Simulation summary

MgTiNi (P4/nmm, #129), neutral antisite magnesium on the nickel sublattice, supercell of 24 atoms
functional: DFT (PBEsol)
density of states within about 0.4 eV of the Fermi level: 0.736 states/eV per atom

Hf5Ti3Zn2 (Amm2, #38)
functional: DFT (PBEsol)
density of states within about 0.4 eV of the Fermi level: 1.121 states/eV per atom
energy of mixing from Ti4Zn and Hf4Zn in the I4/mmm structure: 23.13 meV/atom

YSeF (P63/mmc), (11-20) surface, 7.9 Å film
functional: r2SCAN+SOC
electron affinity: 3.17 eV

Sn5Ge6C (Cm)
functional: HSE06 hybrid DFT
density of states within about 0.4 eV of the Fermi level: 0.072 states/eV per atom

CuRe2Co3Si3 (Amm2, #38)
functional: r2SCAN meta-GGA
formation energy: -0.16 eV per atom

EuMg2H6 (P4/mmm), neutral H vacancy (14-fold site), 36-atom cell
functional: BEEF-vdW
remark: doubtful
net spin moment of the cell: 29 μB

U2Co3Si (P63/mmc, #194)
functional: r2SCAN meta-GGA
density of states within about 0.4 eV of the Fermi level: 0.954 states/eV per atom
spin polarisation near the Fermi level: 23.24 %
largest spin moment on one atom: 0.923 μB

TaW3Mo4 (Pmmm, #47), rhenium dopant on a tungsten site (site 2 of 2), 1 out of 12
functional: r2SCAN meta-GGA
lattice constant a: 3.169 Å
lattice constant b: 4.486 Å
lattice constant c: 8.968 Å
mean distance from the doped site to its 8 nearest neighbours: 2.739 Å
change in volume per atom: -0.205 %